{"formula": "CH4(a) → CH3(a) + H(a) on CoSi2(110)-Co/Si", "xc": "r2SCAN+rVV10//rev-vdW-DF2", "remark": "not checked against measurements", "ΔEr (each adsorbed species calculated separately) [eV]": -0.10}
{"formula": "C2H5(a) → CH3CH(a) + H(a) on TiN(100)-N/Ti", "xc": "r2SCAN+rVV10//rev-vdW-DF2", "remark": "not checked against measurements", "ΔEr (each adsorbed species calculated separately) [eV]": 1.43}
{"formula": "amorphous Si3N4 film surface with NH2 and NH site densities of 4.3 and 4.3 nm⁻², respectively", "case": "reaction [C4H10N]H* + RuO4 → [C4H10N]ORuO2(OH)* at a full inhibitor layer of butylamine (bound by BuNH2 → C4H11N*; 1.7 per nm²), less one molecule per cell,, surface cell area 1.16 nm²", "xc": "HSE06-D3(BJ)//r2SCAN+rVV10", "remark": "not checked against measurements; its edge-sharing tetrahedra may be unusually reactive; one patch of a glass that a learned potential made; the slab has a lower form", "final-state energy with products adsorbed, relative to reactants at infinite separation [eV]": -2.90}
{"formula": "the reaction SiClOC(CH3)(CHC(CH3)(O))* → acac* + SiCl* on Ni/Si-terminated NiSi(111)", "case": "acac: acetylacetonate", "xc": "rev-vdW-DF2", "remark": "not checked against measurements", "ΔEr (each adsorbed species calculated separately) [eV]": -0.52}
{"formula": "elementary step cyclo[CCCH2CHCCCHCH]* → cyclo[CCCHCHCCCHCH]* + H* on the Al/Ir-terminated IrAl(110) surface", "xc": "optB88-vdW//rev-vdW-DF2", "remark": "not checked against measurements", "ΔEr (each adsorbed species calculated separately) [eV]": 0.02}
{"formula": "dissociation of adsorbed COOH into adsorbed CO and OH on the Si-terminated Mo5Si3(110) surface", "xc": "RPBE//rev-vdW-DF2", "remark": "not checked against measurements", "ΔEr (each adsorbed species calculated separately) [eV]": -1.07}
{"formula": "loss of one Cl atom from adsorbed SiClF2 to the surface, forming SiF2* and Cl*, on Si-terminated NiSi2(111)", "xc": "rev-vdW-DF2", "remark": "not checked against measurements", "ΔEr (each adsorbed species calculated separately) [eV]": 0.19}
{"formula": "α-cristobalite SiO2(101) with 4.9 single silanols per nm²", "case": "reaction O-SiH2(NEt2)* + O → O-SiH(NEt2)* + OH (hydrogen abstraction by a radical; following O-H* + SiH2(NEt2)2 → O-SiH2(NEt2)* + HNEt2; the grafted Si is bonded to one O of the surface), 1.63 nm² cell", "xc": "ωB97M-V//r2SCAN+rVV10", "remark": "not checked against measurements; the path was followed in a higher electronic state", "E(adsorbed products) − E(separated reactants), before desorption [eV]": -6.50, "product desorption energy [eV]": 6.21}
{"formula": "hydrogenated amorphous silicon carbonitride (SiCN:H) with 39% H (modelled as Si36N22C28H54)", "case": "reaction Si-CH3 + HCl → Si-Cl + CH4 of one molecule with one Si-CH3 bond, at one 1.87 Å bond picked as typical, with the attacked Si bonded to 4 C, and the leaving C to 3 H and 1 Si at angles of 111°, 111° and 112° to the bond", "xc": "r2SCAN+rVV10", "remark": "this method missed its lab check on reaction energies; the glass is a bond-switching model", "E(reacted glass) + E(gas-phase by-product) − E(pristine glass) − E(gas-phase reactant) [eV]": -1.32}
{"formula": "Mo native oxide, modeled as a-MoO3 with 4.1 OH/nm²", "case": "reaction Si(nPr)(OMe)3 → Si(nPr)(OMe)2* + OMe* (Si(nPr)(OMe)3 = trimethoxy(propyl)silane), surface cell area 1.46 nm²", "xc": "HSE06-D3(BJ)//r2SCAN+rVV10", "remark": "not checked against measurements; one patch of a glass that a learned potential made", "final-state energy with products adsorbed, relative to reactants at infinite separation [eV]": -1.39}
{"formula": "reaction IrCp(CO)2* → Ir(CO)2* + (Cp)* on Ir(211)", "xc": "RPBE//rev-vdW-DF2", "remark": "this method puts whole depositions too far uphill; a pose with a barely broken bond is lower", "ΔEr (each adsorbed species calculated separately) [eV]": -1.05}
{"formula": "the reaction Al(N(CH3)2)(Cp)* → Al(N(CH3)2)* + (Cp)* on Al/Rh-terminated RhAl(110)", "xc": "optB88-vdW//rev-vdW-DF2", "remark": "this method puts whole depositions too far uphill", "ΔEr (each adsorbed species calculated separately) [eV]": 0.00}
{"formula": "dissociation of adsorbed CH3CH2CH3 into CH3CH2CH2* and H* on Si-terminated t-MoSi2(112) (tetragonal)", "xc": "RPBE//rev-vdW-DF2", "remark": "not checked against measurements", "ΔEr (each adsorbed species calculated separately) [eV]": -0.58}
{"formula": "otherwise H-covered Si(001)-2×1", "case": "reaction BH2* + H* → BH* + H2(g) (elimination from an adsorbed fragment; the group's H leaves with the other site's H) at the two atoms of one dimer (Si-BH2 and Si-H), 2.36 nm² cell", "xc": "ωB97M-V//r2SCAN+rVV10", "remark": "not checked against measurements; the path's product lies well above the lowest", "E_rxn to fully separated products [eV]": 2.39, "surface reaction energy excluding product desorption [eV]": 2.33, "product desorption energy [eV]": 0.06}
{"formula": "AlN(0001), with NH2 on three in four of the top Al atoms and NH3 on the rest", "case": "reaction Ru(dmbd)(CO)3 → Ru(dmbd)(CO)2* + CO (Ru(dmbd)(CO)3 = tricarbonyl(2,3-dimethylbutadiene)ruthenium), 1.00 nm² cell", "xc": "ωB97M-V//r2SCAN+rVV10", "remark": "not checked against measurements; the polar slab has an unscreened field", "final-state energy with products adsorbed, relative to reactants at infinite separation [eV]": 0.34, "ΔE, separated reactants → separated products [eV]": 0.56, "reaction energy between isolated reactants and isolated products, surface annealed [eV]": 0.31, "by-product desorption energy [eV]": 0.22}
{"formula": "clean TiSi2(001) with the C54 structure", "case": "reaction Hf(NMe2)4 → Hf(NMe2)3* + NMe2* (Hf(NMe2)4 = tetrakis(dimethylamido)hafnium) at a full inhibitor layer of butylphosphonic acid (bound by BuPO3H2 → PC4H10O3* + H*; 3.8 per nm²), surface cell area 1.57 nm²", "xc": "rev-vdW-DF2//r2SCAN+rVV10", "remark": "not checked against measurements; other bonds change too; the slab has a lower form", "final-state energy with products adsorbed, relative to reactants at infinite separation [eV]": -0.99}
{"formula": "Rh(CH2CHCH2)2* ⟶ Rh(CH2CHCH2)(CH2CHCH)* + H* at the Si-terminated (011) facet of RhSi (MnP structure type, lattice constants b < a < c)", "xc": "RPBE//rev-vdW-DF2", "remark": "this method puts whole depositions too far uphill", "ΔEr (each adsorbed species calculated separately) [eV]": 0.03}
{"formula": "clean W(110)", "case": "reaction HfCl4 → HfCl3* + Cl* at a full inhibitor layer of iodoethane (bound by EtI → C2H4* + I* + ½ H2; 2.7 per nm²), less one molecule per cell,, surface cell area 1.48 nm²", "xc": "rev-vdW-DF2//r2SCAN+rVV10", "remark": "not checked against measurements; the inhibitors move aside, over an unknown barrier; the reference layer relaxed to a lower form", "final-state energy with products adsorbed, relative to reactants at infinite separation [eV]": -1.93}
{"formula": "the reaction cyclo[CCHCHCHCH]* → CHCHCHCHC* on Si-terminated TiSi(210) (axes b < c < a)", "xc": "rev-vdW-DF2", "remark": "not checked against measurements", "ΔEr (each adsorbed species calculated separately) [eV]": 0.34}
{"formula": "Rh(111) with 9.1 F/nm² on the terrace", "case": "etch step *RhF + *F → RhF2(g) (the Rh is an adatom, and takes F from the terrace), 0.99 nm² supercell", "xc": "rev-vdW-DF2//r2SCAN+rVV10", "remark": "not checked against measurements; another form of the site takes a further ligand with no barrier; its electronic state is in doubt; r2SCAN+rVV10's magnetism here may be an artefact", "reaction energy excluding product desorption [eV]": -0.95, "reaction energy to the most stable adsorbed product state found [eV]": -1.17}
{"formula": "clean GaAs (110)", "case": "reaction P (adatom) + As (top layer) → P (top layer) + As (adatom) (an adatom's exchange into the top layer), 1.35 nm² supercell", "xc": "RPBE//r2SCAN+rVV10", "remark": "not checked against measurements", "reaction energy ΔE [eV]": -0.20}
{"formula": "non-crystalline Al2O3", "case": "reaction Al-O + NH3 → Al-NH2 + H-O of one molecule with one Al-O bond, mean of representative bonds, n = 3", "xc": "r2SCAN+rVV10", "remark": "this method missed its lab check on reaction energies; a learned potential made the glass; the search is unsure in glasses with a metal; at some sites the attacked bond doesn't fully break", "ΔEr with respect to the isolated gas molecule and the empty glass host (exothermic if < 0) [eV]": 1.98}
{"formula": "reaction AlH(acac)* → Al(acac)* + H* on Al/Co-terminated CoAl(110)", "case": "acac: acetylacetonate", "xc": "rev-vdW-DF2", "remark": "this method puts whole depositions too far uphill", "ΔEr (each adsorbed species calculated separately) [eV]": -0.08}
{"formula": "CH3OH(ads) → CH2OH(ads) + H(ads) on Mo(110) at a Br precoverage of 6.2 nm⁻²", "case": "supercell area of 1.12 nm²", "xc": "RPBE//rev-vdW-DF2", "remark": "not checked against measurements", "ΔEr (each adsorbed species calculated separately) [eV]": 0.28}
{"formula": "P-doped amorphous SiO2 (PSG) with eight Si atoms for every P atom (simulation cell Si32P4O74)", "case": "reaction Si-O + H2 → Si-H + H-O of one molecule with one Si-O bond, lowest identified by screening such bonds", "xc": "r2SCAN on r2SCAN+rVV10 geometries", "remark": "the same calculation in r2SCAN+rVV10 missed its lab check on reaction energies; the glass is a bond-switching model", "ΔEr with respect to the isolated gas molecule and the empty glass host (exothermic if < 0) [eV]": 0.62}
{"formula": "dissociation of adsorbed CH3CH into adsorbed CH3 and CH on the Al-terminated Al3Ta(110) surface", "xc": "r2SCAN+rVV10//rev-vdW-DF2", "remark": "not checked against measurements", "ΔEr (each adsorbed species calculated separately) [eV]": 0.24}
{"formula": "reaction Ru(C2H5)Cp(CO)2* + O* → Ru(C2H5)Cp(CO)* + CO2* on Ru(10-15)", "xc": "RPBE//rev-vdW-DF2", "remark": "this method puts whole depositions too far uphill", "ΔEr (each adsorbed species calculated separately) [eV]": -0.65}
{"formula": "step in which adsorbed CH3NC(CH3)(O)NCH3 and adsorbed O react to give adsorbed CH3NC(CH3)(O)NCH2 and adsorbed OH on Co(0001)", "xc": "RPBE//rev-vdW-DF2", "remark": "not checked against measurements", "ΔEr (each adsorbed species calculated separately) [eV]": 0.27}
{"formula": "the reaction C2* → 2 C* on Al-terminated RuAl(100)", "xc": "optB88-vdW//rev-vdW-DF2", "remark": "not checked against measurements", "ΔEr (each adsorbed species calculated separately) [eV]": 1.10}
{"formula": "reaction SiN(CH3)2* → N(CH3)2* + Si* on Ru/Si-terminated CsCl-type RuSi(110)", "xc": "rev-vdW-DF2", "remark": "not checked against measurements", "ΔEr (each adsorbed species calculated separately) [eV]": 1.07}
{"formula": "surface reaction AlCl2I* → AlCl2* + I* on the Al-terminated γ-TiAl(110) surface", "xc": "r2SCAN+rVV10//rev-vdW-DF2", "remark": "this method puts whole depositions too far uphill; the slab's lower magnetic state isn't used", "ΔEr (each adsorbed species calculated separately) [eV]": 0.06}
{"formula": "low-k organosilicate glass (SiCOH) with a 1:1 CH3:Si ratio (Si22C22O33H66 supercell)", "case": "reaction Si-CH3 + NH3 → Si-NH2 + CH4 of one molecule with one Si-CH3 bond, one bond selected for low ETS, r = 1.84 Å, θ(Si–C–X) = 111°/111°/112°, nearest neighbors of attacked Si: 3 O and 1 C, of leaving C: 3 H and 1 Si", "xc": "PBE0-D3(BJ) on r2SCAN+rVV10 geometries", "remark": "the same calculation in r2SCAN+rVV10 missed its lab check on reaction energies; the glass is a bond-switching model", "E(reacted glass) + E(gas-phase by-product) − E(pristine glass) − E(gas-phase reactant) [eV]": -0.71}